DFT results

Q: What does rev-vdW-DF2 give for AgCu₃In in P1̄?
A: The density of states within about 0.4 eV of the Fermi level is 0.303 states/eV per atom.